Simulation summary

a free-standing (111) film of 5 cation layers cut from monoclinic (P21/c) HfO2, with 1 H2O taken up on each face per 49 Å² cell by r2SCAN+rVV10 (remark: not checked against measurements) -> average M–OH bond length for surface OH coordinated to 1 cation 2.04 Å, average Bader charge on surface OH species coordinated to 1 metal atom -0.66 e, average bond length of surface OH bridging 2 metal atoms 2.11 Å, mean net Bader charge of OH bridging 2 cations at the surface -0.67 e